## Hf2TiNiPd3As4 (Pm)
r2SCAN meta-GGA results
states at the Fermi level per eV per atom of its element (Hf 5d): 0.17
states at the Fermi level per eV per atom of its element (Ti 3d): 0.39
states at the Fermi level per eV per atom of its element (Ni 3d): 0.18
states at the Fermi level per eV per atom of its element (Pd 4d): 0.070
states at the Fermi level per eV per atom of its element (As 4s): 0.005
states at the Fermi level per eV per atom of its element (As 4p): 0.069

## monoclinic La8CoRh2Au (P2/m)
r2SCAN meta-GGA results
states at the Fermi level per eV per atom of its element (La 5d): 0.83
states at the Fermi level per eV per atom of its element (La 4f): 0.078
states at the Fermi level per eV per atom of its element (Co 3d): 0.30
states at the Fermi level per eV per atom of its element (Rh 4d): 0.14
states at the Fermi level per eV per atom of its element (Au 5d): 0.056

## TiNi4Zn (F-43m)
r2SCAN meta-GGA results
states at the Fermi level per eV per atom of its element (Ti 3d): 0.70
states at the Fermi level per eV per atom of its element (Ni 3d): 0.63
states at the Fermi level per eV per atom of its element (Zn 3d): 0.009

## monoclinic Ca2GeSi2 (C2/m)
r2SCAN meta-GGA results
states at the Fermi level per eV per atom of its element (Ca 3d): 0.18
states at the Fermi level per eV per atom of its element (Ge 4s): 0.050
states at the Fermi level per eV per atom of its element (Ge 4p): 0.21
states at the Fermi level per eV per atom of its element (Si 3p): 0.25